Crystal & Space group & Case & Method & Remark & Result \\
\hline
monoclinic hafnia & P21/c & Ru substituting for Hf, total spin moment of 2 μB in the +2 charge state and 3 μB in the +1 charge state & DD-r2SCAN + one-dimensional multiphonon theory with HSE06 coupling & a lower electronic state was found; the host also self-traps holes; from an extrapolated curve; such values missed their lab check badly, and real capture can be far faster & direct multiphonon capture cross-section at 300 K (hole capture at charge +1) 3e-19 cm² \\
4H-silicon carbide & - & Co interstitial defect, total spin moment of 1 μB in the 0 charge state and 0 μB in the -1 charge state & HSE06 + one-dimensional multiphonon theory & one charge is never the lowest (negative U); other routes probably dominate; such values missed their lab check badly, and real capture can be far faster & direct multiphonon capture cross-section at 300 K (electron capture at charge 0) 2.2e-18 cm²; direct multiphonon capture cross-section at 150 K (electron capture at charge 0) 2.1e-18 cm²; direct multiphonon capture cross-section at 450 K (electron capture at charge 0) 3.2e-18 cm²; direct multiphonon capture coefficient at 300 K (electron capture at charge 0) 4.3e-11 cm³/s; activation energy of the capture cross-section near 300 K (electron capture at charge 0) 0.02 eV \\